Relaxed structures from a DFT study of Cu on Al's site at the Al core of the 30° Shockley partial in AlP (F-43m)

They can include metastable forms and reference structures, such as a clean host or a free molecule. Learned potentials proposed many of the starting structures, and made any amorphous part.

The defect in the dipole's cell (Al287CuP288), relaxed in r2SCAN:
576
Lattice="20.7067 -18.9869 0.9243 19.6401 18.9869 -0.847 0 0 15.4947" pbc="T T T"
P 12.065 9.082 -0.361
Al 27.748 9.86 -0.293
P 16.6 5.924 -0.196
P 23.326 5.915 -0.161
Al 18.844 6.704 -0.163
Al 25.564 6.694 -0.201
P 18.815 9.075 -0.182
P 25.521 9.067 -0.224
Al 14.319 9.864 -0.247
Al 21.056 9.857 -0.175
P 14.343 12.242 -0.229
Al 16.595 13.028 -0.155
Al 23.288 13.015 -0.175
P 21.16 2.756 -0.081
Al 23.392 3.545 -0.095
Al 16.668 3.557 -0.128
P 21.054 12.23 -0.147
P 16.655 15.403 -0.073
P 23.306 15.388 -0.105
Al 18.908 16.207 -0.051
Al 14.694 0.402 0.042
Al 21.289 0.39 0.045
P 12.531 -0.446 0.128
Al 19.192 -2.766 0.165
Al 25.956 -2.759 0.231
Al 12.555 -2.822 0.273
P 28.295 -6.706 0.374
Al 10.359 -6.084 0.449
P 30.56 -3.476 0.367
Al 30.539 -5.877 0.462
P 10.395 -3.756 0.451
P 8.101 -6.766 0.571
Al 5.882 -2.797 0.679
Al 32.838 -2.772 0.753
P 5.93 -0.412 0.812
Al 3.772 0.428 0.915
P 39.8 -0.404 1.019
P 33.088 -0.405 1.078
Al 37.582 0.405 1.076
P 4.087 2.783 1.154
Al 6.363 3.551 1.222
P 6.419 5.924 1.324
Al 31.098 0.723 1.421
Al 33.309 3.621 1.366
P 33.352 5.982 1.451
Al 8.68 6.684 1.501
P 9.252 -0.594 1.611
P 11.029 2.714 1.609
P 31.099 2.963 1.634
P 28.873 9.102 1.621
Al 10.941 9.894 1.555
Al 13.27 3.546 1.724
P 13.215 5.918 1.65
P 26.687 5.924 1.721
Al 15.465 6.705 1.728
Al 28.923 6.726 1.669
P 15.448 9.079 1.701
Al 24.409 9.85 1.722
P 24.397 12.223 1.746
P 17.796 2.761 1.83
P 24.514 2.763 1.838
Al 20.034 3.547 1.845
Al 26.754 3.548 1.828
P 19.967 5.916 1.781
Al 22.207 6.698 1.775
P 22.172 9.07 1.758
Al 17.695 9.862 1.753
P 17.708 12.237 1.782
Al 19.951 13.026 1.8
P 20.001 15.4 1.878
Al 22.239 16.203 1.858
P 15.722 -0.398 2.031
P 22.436 -0.404 1.985
P 29.13 -0.371 1.971
Al 11.358 0.383 1.982
Al 17.945 0.396 1.988
Al 24.659 0.403 1.972
P 18.093 -16.21 2.115
Al 20.327 -15.413 2.08
P 20.332 -3.558 2.108
Al 15.851 -2.768 2.135
Al 22.566 -2.77 2.116
P 20.393 -13.041 2.16
Al 22.633 -12.252 2.171
Al 15.931 -12.235 2.216
P 15.944 -9.866 2.245
P 22.659 -9.878 2.201
Al 18.173 -9.083 2.201
Al 24.903 -9.091 2.245
P 18.154 -6.713 2.188
P 24.9 -6.715 2.22
Al 20.387 -5.927 2.173
P 13.634 -3.572 2.231
P 27.117 -3.543 2.203
Al 29.364 -2.73 2.249
Al 13.674 -5.946 2.269
Al 27.145 -5.921 2.288
Al 9.224 -2.901 2.303
P 29.408 -9.912 2.384
Al 11.465 -9.116 2.383
P 11.455 -6.749 2.408
P 31.665 -6.7 2.43
Al 6.984 -5.985 2.518
Al 33.924 -5.941 2.623
P 6.997 -3.616 2.566
Al 7.241 0.394 2.621
P 33.97 -3.561 2.701
Al 36.241 -2.778 2.79
P 2.745 -0.406 2.863
Al 0.535 0.406 2.913
P 36.414 -0.403 2.982
Al 34.22 0.459 3.045
P 7.543 2.716 3.143
P 34.384 2.808 3.301
Al 32.185 6.728 3.408
Al 9.825 3.46 3.482
Cu 29.991 3.626 3.534
P 9.819 5.856 3.465
P 30.02 5.908 3.536
P 12.065 9.079 3.514
Al 12.064 6.69 3.566
P 25.529 9.078 3.647
Al 14.316 9.869 3.627
Al 27.761 9.874 3.567
P 14.335 12.25 3.646
P 14.406 2.754 3.7
P 27.879 2.803 3.724
Al 16.657 3.543 3.75
P 16.595 5.915 3.679
P 23.33 5.917 3.709
Al 18.841 6.7 3.712
Al 25.568 6.702 3.657
P 18.818 9.073 3.692
Al 21.06 9.859 3.698
P 21.067 12.235 3.726
Al 16.588 13.03 3.717
Al 23.304 13.025 3.698
P 21.162 2.757 3.79
Al 23.392 3.546 3.768
P 16.639 15.405 3.799
P 23.357 15.405 3.766
Al 18.89 16.204 3.822
P 19.088 -0.403 3.918
P 25.769 -0.418 3.927
Al 14.539 0.393 3.935
Al 21.305 0.392 3.904
Al 27.945 0.499 3.867
P 21.433 -16.209 4.011
Al 23.68 -15.413 4.023
Al 19.205 -2.77 4.036
P 12.278 -0.41 4.048
Al 16.975 -15.406 4.064
P 17.04 -13.034 4.14
P 23.751 -13.041 4.111
Al 19.271 -12.248 4.105
P 19.29 -9.875 4.136
Al 21.527 -9.09 4.134
P 21.513 -6.718 4.118
Al 17.032 -5.932 4.127
Al 23.754 -5.935 4.144
P 16.981 -3.562 4.066
P 23.703 -3.567 4.073
Al 25.941 -2.771 4.11
Al 26 -12.258 4.176
P 26.033 -9.881 4.195
Al 14.821 -9.093 4.194
P 14.809 -6.724 4.188
Al 12.491 -2.777 4.151
P 12.607 -9.891 4.28
Al 28.283 -9.094 4.298
P 28.293 -6.705 4.25
Al 10.306 -5.923 4.328
Al 30.538 -5.881 4.34
P 10.257 -3.512 4.34
P 30.555 -3.48 4.253
P 8.095 -6.741 4.442
Al 5.959 -2.794 4.547
Al 32.83 -2.758 4.634
P 6.224 -0.416 4.638
Al 3.959 0.394 4.761
P 33.052 -0.384 4.948
P 39.731 -0.405 4.891
Al 37.518 0.409 4.948
P 4.12 2.764 5.019
Al 6.383 3.54 5.078
P 6.428 5.916 5.186
Al 33.296 3.63 5.282
P 33.351 5.989 5.322
P 31.08 2.966 5.44
Al 8.684 6.684 5.367
Al 28.914 6.732 5.421
Al 10.941 9.895 5.429
Al 31.09 0.727 5.504
P 10.985 2.684 5.509
P 13.204 5.9 5.528
P 28.869 9.106 5.488
Al 13.247 3.521 5.608
Al 26.718 3.549 5.596
P 26.681 5.927 5.585
Al 15.457 6.696 5.601
Al 22.209 6.695 5.645
P 15.445 9.073 5.572
P 22.172 9.067 5.631
Al 24.409 9.846 5.591
Al 17.693 9.86 5.624
P 17.709 12.235 5.65
P 24.393 12.217 5.624
P 17.802 2.76 5.702
P 24.491 2.759 5.718
Al 20.039 3.545 5.717
P 19.97 5.915 5.655
Al 19.952 13.026 5.667
P 20.004 15.401 5.738
Al 22.243 16.208 5.715
P 15.74 -0.405 5.843
P 29.096 -0.386 5.831
Al 17.957 0.394 5.83
Al 24.621 0.397 5.832
P 22.406 -0.411 5.861
P 18.077 -16.21 5.985
Al 20.314 -15.412 5.953
P 20.386 -13.04 6.034
Al 22.626 -12.248 6.046
Al 20.383 -5.931 6.05
P 20.325 -3.562 5.988
Al 15.852 -2.774 5.99
Al 22.558 -2.775 5.991
Al 15.931 -12.234 6.092
P 15.942 -9.865 6.125
P 22.655 -9.875 6.074
Al 18.171 -9.084 6.079
Al 24.9 -9.092 6.122
P 18.15 -6.714 6.067
P 24.896 -6.717 6.095
Al 13.677 -5.953 6.123
P 13.636 -3.581 6.062
P 27.109 -3.548 6.08
Al 29.355 -2.738 6.139
Al 11.237 0.372 6.067
Al 11.463 -9.123 6.207
P 11.457 -6.757 6.211
Al 27.141 -5.924 6.167
P 29.409 -9.913 6.255
P 31.664 -6.7 6.306
Al 6.98 -5.996 6.402
Al 9.197 -2.897 6.403
Al 33.92 -5.927 6.499
P 6.976 -3.632 6.479
P 33.96 -3.544 6.584
Al 36.234 -2.773 6.667
P 2.764 -0.398 6.662
Al 0.544 0.405 6.735
Al 7.119 0.416 6.71
P 36.385 -0.399 6.869
Al 34.173 0.444 6.964
P 7.505 2.752 7.039
P 9.207 -0.586 7.082
P 34.398 2.798 7.184
P 9.811 5.869 7.341
Al 32.222 6.756 7.274
Al 9.802 3.479 7.369
Al 29.997 3.654 7.392
P 29.987 6.012 7.395
Al 12.061 6.694 7.44
P 12.066 9.082 7.387
Al 27.748 9.859 7.433
Al 25.562 6.695 7.521
P 25.521 9.067 7.522
Al 14.318 9.869 7.496
P 14.341 12.249 7.512
P 14.431 2.757 7.57
P 27.81 2.792 7.57
Al 23.386 3.543 7.649
Al 16.669 3.555 7.62
P 16.601 5.923 7.551
P 23.326 5.913 7.586
Al 18.846 6.703 7.584
P 18.816 9.074 7.565
Al 21.057 9.856 7.57
P 21.055 12.23 7.599
Al 16.594 13.031 7.587
Al 23.289 13.014 7.571
P 23.307 15.387 7.641
Al 27.927 0.441 7.722
P 21.156 2.754 7.671
P 16.654 15.406 7.664
Al 18.907 16.208 7.69
P 19.056 -0.401 7.799
P 25.734 -0.404 7.782
Al 14.696 0.402 7.79
Al 21.285 0.387 7.787
P 21.438 -16.211 7.873
Al 16.983 -15.409 7.944
Al 23.687 -15.416 7.882
P 16.962 -3.557 7.942
P 23.701 -3.564 7.945
Al 19.191 -2.768 7.911
P 12.533 -0.446 7.876
P 17.042 -13.037 8.014
P 23.753 -13.044 7.975
Al 26.005 -12.269 8.043
Al 19.272 -12.249 7.98
P 19.292 -9.876 8.01
Al 21.528 -9.09 8.01
P 21.514 -6.719 7.992
Al 17.02 -5.929 8.002
Al 23.753 -5.933 8.018
Al 12.556 -2.822 8.02
Al 25.937 -2.763 7.983
P 26.034 -9.889 8.067
Al 14.811 -9.087 8.067
P 14.79 -6.715 8.064
P 28.292 -6.71 8.125
P 30.557 -3.482 8.13
P 12.58 -9.859 8.153
Al 28.283 -9.098 8.171
Al 10.359 -6.085 8.192
Al 30.537 -5.879 8.215
P 10.396 -3.756 8.199
P 8.101 -6.767 8.316
Al 5.883 -2.798 8.425
Al 32.827 -2.716 8.524
P 5.93 -0.413 8.557
P 39.788 -0.402 8.749
Al 3.773 0.427 8.658
Al 37.565 0.403 8.799
P 32.976 -0.351 8.862
P 4.089 2.783 8.9
Al 6.364 3.551 8.969
Al 33.304 3.623 9.145
P 6.42 5.923 9.072
P 33.348 5.983 9.193
Al 8.681 6.684 9.248
P 31.075 2.935 9.326
Al 28.884 6.762 9.347
Al 10.941 9.895 9.303
P 9.252 -0.595 9.359
P 11.029 2.714 9.356
P 13.215 5.918 9.398
P 15.448 9.08 9.444
P 28.868 9.122 9.365
Al 13.27 3.546 9.472
Al 26.732 3.559 9.528
P 19.968 5.916 9.53
P 26.672 5.93 9.466
Al 15.465 6.706 9.474
Al 22.207 6.699 9.52
P 22.172 9.071 9.506
Al 17.695 9.864 9.498
Al 24.408 9.852 9.466
P 17.708 12.238 9.525
P 24.397 12.224 9.493
Al 19.95 13.027 9.544
P 28.997 -0.417 9.643
P 17.797 2.76 9.58
P 24.51 2.76 9.594
Al 20.034 3.546 9.596
P 20 15.402 9.62
Al 22.238 16.204 9.603
P 22.419 -0.407 9.735
Al 11.358 0.383 9.729
Al 17.948 0.395 9.738
Al 24.639 0.394 9.72
Al 20.326 -15.415 9.825
P 15.725 -0.398 9.78
P 18.093 -16.214 9.857
P 20.391 -13.043 9.906
Al 22.631 -12.255 9.918
P 22.655 -9.882 9.948
Al 18.171 -9.085 9.949
P 18.151 -6.715 9.935
Al 20.384 -5.929 9.921
P 20.326 -3.56 9.856
Al 15.852 -2.769 9.883
Al 22.56 -2.773 9.864
Al 31.052 0.664 9.915
Al 15.934 -12.235 9.963
P 15.94 -9.867 9.992
Al 24.898 -9.097 9.993
P 24.89 -6.724 9.968
Al 13.674 -5.945 10.015
Al 27.134 -5.931 10.038
P 13.635 -3.572 9.978
P 27.091 -3.561 9.952
Al 9.224 -2.902 10.05
Al 29.327 -2.733 9.994
P 29.409 -9.913 10.132
Al 11.467 -9.111 10.12
P 11.454 -6.747 10.155
P 31.667 -6.7 10.179
Al 6.984 -5.985 10.263
P 6.997 -3.617 10.313
Al 33.926 -5.935 10.365
P 33.981 -3.559 10.439
Al 7.24 0.393 10.368
Al 36.251 -2.777 10.533
P 2.744 -0.406 10.603
Al 0.533 0.405 10.648
P 36.456 -0.409 10.718
Al 34.239 0.384 10.794
P 7.543 2.716 10.89
P 34.393 2.766 11.041
Al 9.825 3.46 11.229
P 9.819 5.855 11.213
Al 32.238 6.748 11.154
Al 30.035 3.692 11.304
P 29.991 6.038 11.284
Al 12.064 6.69 11.313
P 12.066 9.078 11.261
Al 27.754 9.88 11.317
P 14.405 2.754 11.448
P 16.595 5.916 11.426
Al 25.56 6.709 11.408
P 18.816 9.075 11.439
P 25.526 9.081 11.397
Al 14.318 9.866 11.371
Al 21.058 9.862 11.445
P 14.339 12.244 11.387
Al 23.302 13.027 11.445
P 21.167 2.758 11.542
P 27.858 2.767 11.461
Al 16.655 3.544 11.497
Al 23.395 3.549 11.525
P 23.328 5.919 11.46
Al 18.841 6.702 11.459
P 21.065 12.238 11.473
Al 16.59 13.028 11.463
P 16.645 15.401 11.544
P 23.354 15.407 11.513
Al 27.972 0.388 11.621
Al 18.894 16.204 11.568
P 19.092 -0.402 11.671
P 25.752 -0.404 11.682
Al 14.54 0.393 11.683
Al 21.31 0.392 11.664
P 21.436 -16.21 11.753
Al 16.975 -15.417 11.806
Al 23.682 -15.413 11.768
P 16.981 -3.562 11.815
P 23.7 -3.563 11.821
Al 19.205 -2.77 11.786
P 12.279 -0.409 11.795
P 17.04 -13.041 11.885
P 23.752 -13.041 11.857
Al 19.272 -12.25 11.851
Al 26.002 -12.257 11.923
P 19.29 -9.876 11.883
P 26.035 -9.879 11.942
Al 14.825 -9.092 11.942
Al 21.527 -9.09 11.882
P 14.807 -6.724 11.936
P 21.513 -6.718 11.866
Al 17.032 -5.932 11.875
Al 23.753 -5.933 11.892
Al 12.492 -2.777 11.899
Al 25.938 -2.764 11.859
P 12.602 -9.882 12.028
Al 28.285 -9.09 12.045
P 28.298 -6.701 11.996
P 30.572 -3.461 11.986
Al 10.306 -5.922 12.076
Al 30.542 -5.863 12.082
P 10.257 -3.512 12.087
P 8.094 -6.738 12.192
Al 5.956 -2.794 12.294
Al 32.867 -2.75 12.38
P 6.221 -0.416 12.385
Al 3.954 0.394 12.507
Al 31.135 0.664 12.52
P 39.755 -0.408 12.635
Al 37.548 0.405 12.686
P 33.203 -0.425 12.766
P 4.118 2.764 12.766
Al 6.382 3.54 12.826
P 6.428 5.917 12.934
Al 33.342 3.63 13.008
P 33.362 5.989 13.074
Al 8.684 6.685 13.115
P 31.136 2.913 13.214
Al 28.886 6.762 13.248
P 28.868 9.122 13.243
Al 10.941 9.897 13.174
P 10.984 2.684 13.256
P 13.203 5.9 13.275
P 26.674 5.929 13.339
Al 15.456 6.697 13.348
P 15.444 9.073 13.319
Al 24.406 9.848 13.344
P 17.801 2.761 13.449
Al 13.245 3.521 13.356
Al 26.738 3.558 13.395
P 19.969 5.917 13.402
Al 22.207 6.699 13.397
P 22.17 9.07 13.379
Al 17.692 9.86 13.372
P 17.708 12.236 13.399
P 24.391 12.219 13.372
Al 19.951 13.027 13.416
P 24.514 2.761 13.467
Al 20.037 3.547 13.466
P 20.003 15.402 13.489
Al 22.241 16.209 13.464
P 15.74 -0.405 13.591
P 22.424 -0.405 13.622
P 29.209 -0.343 13.566
Al 17.957 0.395 13.58
Al 24.644 0.396 13.606
P 18.088 -16.211 13.725
Al 20.321 -15.411 13.696
P 20.329 -3.558 13.737
Al 15.852 -2.773 13.739
Al 22.563 -2.771 13.742
P 20.39 -13.039 13.78
Al 15.944 -12.23 13.839
Al 22.629 -12.245 13.792
P 22.658 -9.872 13.821
Al 18.175 -9.082 13.826
P 18.153 -6.711 13.815
P 24.902 -6.711 13.841
Al 20.386 -5.927 13.798
P 13.636 -3.58 13.81
P 27.123 -3.536 13.82
Al 11.236 0.372 13.814
P 15.945 -9.862 13.873
Al 24.903 -9.087 13.868
Al 13.678 -5.951 13.872
Al 27.148 -5.913 13.908
Al 29.366 -2.694 13.856
P 29.41 -9.912 14.002
Al 11.468 -9.116 13.967
P 11.457 -6.753 13.96
P 31.666 -6.698 14.049
Al 6.979 -5.995 14.153
Al 33.928 -5.947 14.245
P 6.974 -3.631 14.227
Al 9.196 -2.896 14.151
P 33.982 -3.573 14.325
Al 36.25 -2.78 14.416
P 2.766 -0.398 14.413
Al 0.547 0.406 14.489
Al 7.116 0.416 14.458
P 36.469 -0.412 14.628
Al 34.277 0.432 14.687
P 9.205 -0.585 14.829
P 7.504 2.752 14.787
P 34.424 2.79 14.915
Al 32.231 6.756 15.033
Al 9.801 3.479 15.117
P 9.811 5.869 15.088
Al 30.039 3.637 15.182
P 30.002 5.999 15.161
Al 12.061 6.694 15.187
P 14.43 2.758 15.317
P 27.842 2.795 15.342
P 19.059 -0.398 15.548
P 25.803 -0.396 15.546
Al 28.012 0.445 15.461
P 21.437 -16.209 15.622
Al 23.686 -15.415 15.63
Al 17 -15.407 15.683
P 23.754 -13.043 15.722
Al 19.278 -12.245 15.727
P 21.521 -6.714 15.739
P 16.963 -3.555 15.69
P 23.715 -3.556 15.694
P 17.048 -13.035 15.762
Al 26.006 -12.267 15.791
P 19.297 -9.873 15.757
P 26.035 -9.886 15.813
Al 14.814 -9.086 15.818
Al 21.532 -9.086 15.757
P 14.792 -6.714 15.812
Al 17.022 -5.927 15.75
Al 23.761 -5.927 15.764
P 12.583 -9.859 15.904
Al 28.284 -9.095 15.917
